formula; symmetry; functional; remark; energy of formation [eV per atom]
TiTaMoCo; F-43m, #216; HSE06; -; -0.13
Pd3Au2AgIn2; R3m; SevenNet-0 (machine-learned potential); -; -0.33
RbNaZnTe2; C2/c, #15; PBEsol; -; -0.74
Ga4B3N6P; R3m, #160; PET-OMat-S (machine-learned potential); -; -0.40
InGa3Tl4Se8; P3m1, #156; r²SCAN+D3(BJ); -; -0.42
Co4In3Sn2Sb; P3m1, #156; vdW-DF-C09; -; 0.12
Ge3Si7; Cm; PET-OMat-S (machine-learned potential); -; 0.02
RuPt2CoGe2; P-6m2; MS1; doubtful: it includes the strain energy of another functional's geometry; -0.15
Ag8Zr; I4/mmm; LDA; -; 0.03
Mo2AsP; Pmm2, #25; rSCAN; doubtful: it includes the strain energy of another functional's geometry; -0.50
HfRuRhIn; P-43m, #215; r2SCAN; -; -0.76
CuAgHgSiSe2Te2; C2, #5; PBEsol; -; -0.15
Sc4AsP3S8Se8; C2; PBEsol; -; -0.72
Ag2NiSn; P4/nmm, #129; HSE06; doubtful: it relaxed to a cell whose proportions differ from the given one's by over 8%; -0.05
Fe14AlGe; Cmmm, #65; r2SCAN; doubtful; -0.05
Cd5ZnSTe5; Pmm2; HSE06; -; -0.60
Ti6NiBi2; P-62m; HSE06; -; -0.24
FeRh2Al3; P4/mmm, #123; r2SCAN; -; -0.84
Zr4C2NO; P-1, #2; BEEF-vdW; doubtful: it includes the strain energy of another functional's geometry; -1.59
CuHg2GaSe3S; Cm; PET-OMat-S (machine-learned potential); -; -0.32
TiMoS2Te2; P-6m2, #187; r²SCAN+rVV10; -; -0.85
Pb2TiSnO6; P4/mmm; r2SCAN; -; -2.07
Ba2Mg2Sb3; C2/m, #12; LDA; doubtful: it includes the strain energy of another functional's geometry; -0.91
SrMg2Cu2; I4/mmm, #139; rev-vdW-DF2; doubtful: it includes the strain energy of another functional's geometry; -0.11
LuMg2La; Fm-3m; PET-OMat-S (machine-learned potential); -; -0.07
Ba2AgAl2O6; C2/m, #12; SevenNet-l3i5 (machine-learned potential); -; -2.36
TiV3Mn4; Fmmm, #69; PET-OMat-S (machine-learned potential); -; -0.32
AlTiTaO6; P42nm, #102; r2SCAN; -; -3.27
Pd2CuSn4; C2/m, #12; MACE-MPA-0 (machine-learned potential); -; -0.28
Pb2SnS2Te; P-3m1, #164; PBEsol; -; -0.44
Ba3SrNi2Sb2O12; P-4m2, #115; PBEsol; -; -1.92
LuAu2Sn; Fm-3m, #225; HSE06; doubtful: it includes the strain energy of another functional's geometry; -0.64